At the r²SCAN+rVV10 level, a SnHgAg2Te2S2(100) slab [C2, #5] shows a surface energy of 0.32 J/m2.